Relaxed structures from a DFT study of Ti on In's site at the In core of the 30° Shockley partial in InP (F-43m)

They can include metastable forms and reference structures, such as a clean host or a free molecule. Learned potentials proposed many of the starting structures, and made any amorphous part.

The defect in the dipole's cell (In287P288Ti, charge -1, net moment 1.6 μB), relaxed in r2SCAN:
576
Lattice="22.3452 -20.4671 0.9988 21.172 20.4671 -0.9253 0 0 16.707" pbc="T T T"
P 13.006 9.794 -0.406
P 27.514 9.775 -0.254
In 15.434 10.637 -0.275
In 29.91 10.64 -0.337
P 15.464 13.198 -0.252
P 17.895 6.389 -0.227
P 25.144 6.374 -0.192
In 20.314 7.229 -0.19
In 27.55 7.218 -0.25
P 20.285 9.784 -0.207
In 22.698 10.63 -0.201
P 22.698 13.186 -0.163
In 25.104 14.036 -0.197
In 17.886 14.055 -0.179
In 25.22 3.818 -0.13
P 17.955 16.615 -0.09
P 25.13 16.591 -0.114
In 20.378 17.477 -0.062
In 15.859 0.442 0.035
In 22.943 0.414 0.026
P 13.522 -0.481 0.14
In 27.999 -2.979 0.236
In 13.549 -3.035 0.295
P 30.533 -7.22 0.391
P 32.983 -3.725 0.368
In 11.178 -6.569 0.487
In 32.954 -6.308 0.482
P 11.227 -4.053 0.496
P 8.738 -7.285 0.623
In 6.346 -3.006 0.741
In 35.424 -2.877 0.821
P 6.392 -0.443 0.876
In 4.057 0.47 0.995
P 42.919 -0.429 1.085
In 40.51 0.429 1.133
P 35.628 -0.325 1.223
P 4.406 3.005 1.246
In 6.859 3.835 1.307
P 6.922 6.392 1.421
In 35.936 3.873 1.507
P 9.975 -0.638 1.634
P 35.972 6.428 1.559
In 9.361 7.211 1.617
P 11.893 2.923 1.719
P 33.528 3.117 1.703
In 31.15 7.283 1.707
P 31.132 9.829 1.734
In 11.796 10.681 1.663
In 14.303 3.827 1.846
P 14.245 6.385 1.763
P 28.765 6.385 1.832
P 16.654 9.79 1.822
In 26.313 10.626 1.842
In 28.83 3.824 1.896
P 21.526 6.378 1.905
In 16.669 7.231 1.852
In 23.938 7.223 1.897
P 23.905 9.78 1.884
In 19.073 10.639 1.878
P 19.088 13.198 1.913
P 26.306 13.183 1.877
In 21.503 14.05 1.933
P 31.26 -0.454 1.993
P 19.186 2.976 1.956
P 26.43 2.969 1.962
In 21.599 3.822 1.972
P 21.562 16.608 2.022
In 23.973 17.472 1.999
P 24.179 -0.441 2.112
In 12.245 0.412 2.143
In 19.35 0.427 2.135
In 26.58 0.415 2.077
In 21.929 -16.621 2.248
P 16.95 -0.427 2.185
P 19.523 -17.482 2.299
P 22.004 -14.062 2.336
In 24.419 -13.211 2.341
In 21.996 -6.392 2.34
P 21.929 -3.837 2.263
In 17.103 -2.98 2.299
In 24.343 -2.992 2.271
In 33.511 0.645 2.344
In 17.199 -13.194 2.399
P 24.444 -10.651 2.372
P 17.202 -10.639 2.428
In 19.61 -9.794 2.377
In 26.866 -9.806 2.417
P 19.584 -7.238 2.358
P 26.856 -7.247 2.385
In 14.753 -6.406 2.449
P 14.71 -3.849 2.409
P 29.233 -3.838 2.357
In 31.654 -2.951 2.395
In 29.279 -6.394 2.459
In 9.964 -3.102 2.48
P 31.728 -10.68 2.56
In 12.377 -9.823 2.568
P 12.358 -7.272 2.611
P 34.163 -7.21 2.598
In 7.534 -6.437 2.719
In 36.593 -6.376 2.816
P 7.56 -3.885 2.779
In 7.826 0.429 2.807
P 36.651 -3.812 2.898
In 39.102 -2.998 3.01
P 2.957 -0.435 3.096
In 0.563 0.437 3.146
P 39.364 -0.453 3.232
In 36.973 0.384 3.333
P 8.135 2.93 3.378
P 37.099 2.966 3.577
In 10.593 3.727 3.747
P 10.585 6.313 3.727
In 34.778 7.261 3.665
In 32.386 3.982 3.815
P 32.347 6.511 3.801
In 13.001 7.218 3.833
P 13.006 9.792 3.77
In 29.928 10.654 3.835
In 27.559 7.235 3.922
P 27.526 9.791 3.921
In 15.429 10.647 3.897
P 15.451 13.213 3.917
P 15.528 2.972 3.972
P 30.039 2.968 3.972
In 17.954 3.819 4.028
In 25.221 3.822 4.043
P 17.889 6.376 3.951
P 25.154 6.379 3.982
In 20.308 7.225 3.987
P 20.286 9.784 3.967
In 22.7 10.635 3.975
P 22.713 13.195 4.01
In 17.879 14.047 4.005
In 25.123 14.053 3.978
In 30.124 0.39 4.122
P 22.818 2.971 4.067
P 17.941 16.604 4.105
P 25.188 16.615 4.058
In 20.362 17.467 4.122
P 27.734 -0.451 4.205
P 20.586 -0.436 4.21
In 15.661 0.426 4.235
In 22.981 0.419 4.193
P 23.125 -17.474 4.334
In 25.547 -16.612 4.34
In 20.721 -2.988 4.347
In 18.316 -16.627 4.397
P 25.627 -14.055 4.434
In 20.796 -13.208 4.43
P 23.208 -7.242 4.436
In 18.378 -6.394 4.45
P 18.319 -3.84 4.381
P 25.565 -3.845 4.379
In 27.985 -2.993 4.42
P 13.223 -0.436 4.367
P 18.389 -14.063 4.475
In 28.053 -13.208 4.501
P 20.813 -10.647 4.463
P 28.091 -10.645 4.516
In 16.002 -9.8 4.528
In 23.227 -9.8 4.457
P 15.976 -7.249 4.52
In 25.628 -6.401 4.462
P 32.99 -3.725 4.543
In 13.477 -2.986 4.475
P 13.603 -10.661 4.623
In 30.52 -9.793 4.629
P 30.533 -7.22 4.567
In 11.115 -6.361 4.672
In 32.953 -6.308 4.659
P 11.059 -3.77 4.69
P 8.734 -7.259 4.799
In 6.432 -2.998 4.908
In 35.457 -2.96 5.01
P 6.732 -0.439 4.998
In 4.285 0.428 5.131
In 33.595 0.656 5.142
P 42.879 -0.44 5.287
In 40.49 0.433 5.363
P 4.442 2.983 5.411
P 35.845 -0.464 5.477
In 6.882 3.817 5.463
P 6.933 6.38 5.583
In 35.956 3.896 5.683
P 35.979 6.445 5.746
In 9.365 7.208 5.785
In 11.795 10.678 5.838
P 11.841 2.886 5.924
P 33.569 3.105 5.876
P 14.23 6.362 5.944
In 31.144 7.292 5.909
P 31.13 9.836 5.917
In 14.272 3.796 6.034
In 28.82 3.83 6.039
P 28.76 6.39 6.006
In 16.657 7.221 6.024
P 16.648 9.783 5.992
In 26.311 10.621 6.018
P 19.193 2.976 6.129
P 26.422 2.97 6.137
In 21.604 3.822 6.147
P 21.528 6.377 6.08
In 23.94 7.221 6.069
P 23.903 9.778 6.06
In 19.07 10.629 6.053
P 19.093 13.188 6.086
P 26.298 13.175 6.059
In 21.508 14.046 6.104
P 31.473 -0.379 6.197
P 21.573 16.604 6.189
In 23.982 17.479 6.157
P 16.97 -0.436 6.283
P 24.155 -0.444 6.308
In 19.364 0.426 6.271
In 26.547 0.416 6.283
In 21.92 -16.615 6.429
P 21.926 -3.838 6.45
P 19.512 -17.477 6.477
P 22 -14.056 6.513
In 24.415 -13.199 6.519
P 24.446 -10.64 6.548
P 19.582 -7.236 6.543
In 21.994 -6.393 6.521
P 14.71 -3.857 6.536
P 29.26 -3.814 6.53
In 17.101 -2.988 6.456
In 24.339 -2.994 6.453
In 17.209 -13.189 6.576
P 17.204 -10.635 6.613
In 19.612 -9.792 6.558
In 26.869 -9.796 6.596
P 26.867 -7.235 6.561
In 14.758 -6.412 6.606
In 29.291 -6.376 6.636
In 31.683 -2.905 6.571
In 12.095 0.398 6.56
P 31.729 -10.683 6.734
In 12.377 -9.828 6.705
P 12.361 -7.279 6.7
P 34.16 -7.214 6.775
In 7.527 -6.452 6.908
In 9.926 -3.098 6.917
In 36.595 -6.398 7.012
P 7.527 -3.905 6.999
P 36.647 -3.841 7.115
In 39.086 -2.99 7.201
P 3.005 -0.426 7.189
In 7.679 0.446 7.232
In 0.61 0.438 7.273
P 39.314 -0.439 7.456
In 36.924 0.457 7.601
P 8.088 2.966 7.58
P 9.929 -0.629 7.748
P 37.1 3.011 7.769
In 34.764 7.28 7.846
In 10.56 3.745 7.941
P 10.574 6.325 7.906
P 13.005 9.792 7.947
In 32.372 3.895 7.972
P 32.357 6.451 7.971
In 12.996 7.219 8.01
In 29.911 10.64 8.017
P 15.556 2.976 8.144
P 30.003 3.001 8.141
P 17.895 6.39 8.125
In 27.552 7.218 8.103
P 20.284 9.785 8.146
P 27.515 9.774 8.1
In 15.434 10.632 8.075
P 15.467 13.193 8.098
In 30.193 0.455 8.235
P 22.815 2.968 8.248
In 17.968 3.837 8.199
In 25.222 3.818 8.224
P 25.145 6.374 8.161
In 20.314 7.229 8.162
In 22.697 10.63 8.151
P 22.698 13.186 8.19
In 17.891 14.043 8.178
In 25.104 14.036 8.156
P 25.129 16.592 8.24
P 17.966 16.6 8.269
In 20.388 17.471 8.295
P 20.539 -0.431 8.396
P 27.797 -0.433 8.355
In 15.856 0.442 8.389
In 22.945 0.415 8.382
P 23.137 -17.473 8.501
In 25.559 -16.614 8.499
In 20.703 -2.984 8.525
P 13.518 -0.48 8.493
In 18.331 -16.618 8.585
P 25.632 -14.056 8.6
In 20.801 -13.205 8.611
P 20.82 -10.646 8.641
In 23.233 -9.797 8.636
P 23.217 -7.239 8.612
In 18.364 -6.389 8.629
In 25.635 -6.393 8.638
P 18.296 -3.832 8.56
P 25.578 -3.836 8.553
In 13.547 -3.034 8.648
In 27.999 -2.979 8.589
P 18.394 -14.057 8.655
In 28.061 -13.221 8.667
P 28.092 -10.654 8.691
In 15.987 -9.795 8.707
P 15.956 -7.238 8.701
P 30.529 -7.225 8.744
P 32.975 -3.738 8.723
P 13.576 -10.63 8.803
In 30.518 -9.799 8.804
In 11.178 -6.569 8.84
In 32.949 -6.318 8.837
P 11.225 -4.052 8.85
P 8.738 -7.285 8.976
In 6.346 -3.005 9.094
In 35.42 -2.932 9.194
P 6.391 -0.442 9.231
In 4.057 0.47 9.35
P 42.967 -0.439 9.45
In 40.575 0.428 9.514
P 35.635 -0.402 9.635
P 4.404 3.004 9.6
In 6.858 3.833 9.661
P 6.921 6.391 9.774
In 35.934 3.885 9.886
P 35.972 6.437 9.917
P 9.971 -0.639 9.996
In 9.36 7.208 9.97
In 11.795 10.675 10.017
P 11.891 2.922 10.072
P 33.53 3.117 10.064
P 14.244 6.384 10.117
In 31.151 7.282 10.065
P 31.132 9.829 10.089
In 14.301 3.826 10.198
P 28.765 6.386 10.187
In 16.668 7.229 10.204
In 23.937 7.224 10.249
P 16.653 9.787 10.175
P 23.904 9.78 10.237
In 19.073 10.636 10.234
In 26.312 10.626 10.195
P 26.305 13.182 10.23
P 19.185 2.977 10.309
P 26.431 2.97 10.317
In 21.598 3.823 10.325
In 28.83 3.826 10.252
P 21.525 6.378 10.258
P 19.09 13.194 10.273
In 21.504 14.047 10.289
P 31.287 -0.445 10.361
In 26.586 0.416 10.436
P 21.564 16.604 10.382
In 23.975 17.47 10.355
P 16.947 -0.427 10.539
P 24.183 -0.439 10.468
In 12.242 0.411 10.498
In 19.347 0.427 10.489
In 21.936 -16.618 10.605
P 21.93 -3.836 10.617
In 24.344 -2.991 10.625
P 19.531 -17.481 10.655
P 22.007 -14.06 10.69
In 24.422 -13.209 10.695
P 24.446 -10.65 10.726
In 19.611 -9.793 10.73
P 19.585 -7.237 10.712
P 26.858 -7.245 10.738
In 21.997 -6.391 10.693
P 29.235 -3.835 10.71
In 17.102 -2.98 10.653
In 33.542 0.65 10.71
In 17.203 -13.194 10.755
P 17.203 -10.639 10.782
In 26.867 -9.805 10.77
In 14.753 -6.405 10.802
In 29.28 -6.393 10.813
P 14.708 -3.849 10.762
In 9.962 -3.103 10.835
In 31.656 -2.95 10.752
P 31.727 -10.683 10.914
In 12.377 -9.823 10.925
P 12.358 -7.272 10.965
P 34.163 -7.217 10.952
In 7.533 -6.437 11.072
P 7.559 -3.886 11.133
In 36.6 -6.403 11.176
In 7.823 0.428 11.164
P 36.663 -3.846 11.26
In 39.108 -3.009 11.364
P 2.969 -0.437 11.457
In 0.578 0.437 11.518
P 39.388 -0.463 11.583
In 37.001 0.373 11.7
P 8.133 2.93 11.733
P 37.102 2.956 11.936
In 34.781 7.259 12.028
In 10.591 3.726 12.1
P 10.584 6.311 12.081
P 13.005 9.789 12.125
In 32.388 3.981 12.178
P 32.349 6.51 12.157
In 13 7.215 12.187
In 29.927 10.655 12.189
P 15.527 2.972 12.325
P 30.041 2.971 12.329
P 17.888 6.376 12.305
P 25.152 6.38 12.335
In 20.307 7.224 12.341
In 27.557 7.236 12.276
P 20.286 9.782 12.323
P 27.525 9.792 12.275
In 15.431 10.639 12.254
In 22.7 10.634 12.329
P 15.454 13.201 12.28
In 25.123 14.051 12.333
P 22.817 2.971 12.42
In 17.954 3.818 12.382
In 25.22 3.823 12.396
P 22.714 13.194 12.366
In 17.877 14.049 12.363
P 25.189 16.613 12.415
In 22.978 0.419 12.545
In 30.143 0.394 12.487
P 17.938 16.606 12.466
In 20.359 17.467 12.478
P 20.584 -0.437 12.562
P 27.749 -0.447 12.562
In 15.659 0.426 12.59
P 23.127 -17.473 12.693
In 25.547 -16.612 12.696
P 18.319 -3.841 12.734
P 25.567 -3.843 12.732
In 20.721 -2.989 12.7
P 13.221 -0.436 12.722
In 18.321 -16.632 12.757
P 18.391 -14.067 12.83
P 25.628 -14.054 12.789
In 20.797 -13.209 12.784
P 20.814 -10.648 12.817
In 23.228 -9.799 12.811
P 23.21 -7.241 12.789
In 18.379 -6.395 12.803
In 25.63 -6.4 12.816
In 13.476 -2.986 12.829
In 27.988 -2.991 12.774
In 28.053 -13.208 12.854
P 28.091 -10.645 12.87
In 16.002 -9.801 12.881
P 15.976 -7.249 12.873
P 30.533 -7.221 12.92
P 32.987 -3.73 12.896
P 13.604 -10.662 12.98
In 30.519 -9.794 12.982
In 11.115 -6.361 13.027
In 32.953 -6.313 13.012
P 11.059 -3.77 13.044
P 8.733 -7.258 13.152
In 6.432 -2.999 13.263
In 35.454 -2.965 13.348
P 6.732 -0.439 13.356
In 4.288 0.428 13.493
In 33.662 0.639 13.532
P 42.87 -0.44 13.647
In 40.475 0.427 13.735
P 4.443 2.983 13.767
In 6.882 3.817 13.818
P 35.939 -0.494 13.874
P 6.932 6.38 13.938
In 35.974 3.871 14.069
P 35.985 6.429 14.102
In 9.364 7.208 14.139
P 33.577 3.098 14.232
In 11.793 10.677 14.192
P 11.841 2.887 14.279
P 14.23 6.362 14.299
In 31.142 7.294 14.262
P 31.129 9.838 14.27
In 14.273 3.796 14.388
In 28.817 3.833 14.394
P 21.527 6.377 14.434
P 28.758 6.392 14.359
In 16.657 7.219 14.381
In 23.939 7.221 14.423
P 16.649 9.78 14.35
P 23.903 9.777 14.414
In 19.07 10.63 14.409
In 26.311 10.621 14.372
P 19.093 13.189 14.443
P 26.299 13.175 14.413
P 19.192 2.976 14.483
P 26.42 2.971 14.49
In 21.604 3.822 14.5
In 21.507 14.047 14.459
P 21.571 16.605 14.545
In 23.98 17.478 14.512
P 16.969 -0.436 14.635
P 31.503 -0.375 14.554
In 19.364 0.426 14.624
In 26.543 0.416 14.631
P 24.153 -0.445 14.658
P 19.508 -17.479 14.842
In 21.915 -16.615 14.786
P 21.926 -3.838 14.803
In 17.102 -2.988 14.809
In 24.339 -2.995 14.806
P 22 -14.056 14.868
In 17.208 -13.19 14.931
In 24.414 -13.199 14.874
P 24.446 -10.64 14.902
In 19.612 -9.793 14.911
In 26.87 -9.795 14.95
P 19.583 -7.237 14.897
P 26.868 -7.234 14.915
In 21.994 -6.394 14.875
P 14.71 -3.858 14.889
P 29.262 -3.812 14.884
In 31.685 -2.904 14.927
In 12.102 0.402 14.918
P 17.204 -10.636 14.966
In 14.759 -6.413 14.96
In 29.293 -6.375 14.989
P 31.728 -10.684 15.088
In 12.377 -9.828 15.059
P 12.361 -7.279 15.054
P 34.158 -7.217 15.129
In 7.527 -6.452 15.262
In 9.927 -3.102 15.272
In 36.592 -6.399 15.367
P 7.528 -3.905 15.354
P 36.638 -3.847 15.465
P 2.997 -0.426 15.546
In 39.067 -2.966 15.551
In 0.6 0.437 15.631
In 7.679 0.448 15.587
P 39.181 -0.399 15.784
Ti 36.863 0.425 15.936
P 8.09 2.967 15.934
P 9.931 -0.629 16.096
P 37.101 2.904 16.132
In 34.766 7.275 16.196
In 10.561 3.746 16.296
In 32.371 3.895 16.323
P 10.575 6.326 16.26
P 32.356 6.451 16.32
In 12.996 7.221 16.364
P 15.557 2.976 16.498
P 30.002 2.999 16.491
In 30.187 0.452 16.575
P 22.814 2.968 16.601
In 17.969 3.837 16.554
P 20.538 -0.432 16.748
P 27.79 -0.434 16.702
P 23.136 -17.474 16.855
In 18.301 -16.625 16.946
In 25.558 -16.613 16.854
P 18.296 -3.833 16.913
P 25.578 -3.837 16.907
In 20.703 -2.984 16.878
P 18.389 -14.062 17.009
P 25.632 -14.056 16.954
In 20.796 -13.209 16.964
In 28.061 -13.219 17.021
P 28.093 -10.653 17.044
P 20.818 -10.649 16.995
In 23.231 -9.798 16.99
P 23.216 -7.24 16.966
In 18.364 -6.39 16.982
In 25.635 -6.394 16.991
In 15.986 -9.796 17.059
P 15.956 -7.239 17.054
P 13.576 -10.634 17.155
In 30.52 -9.795 17.157
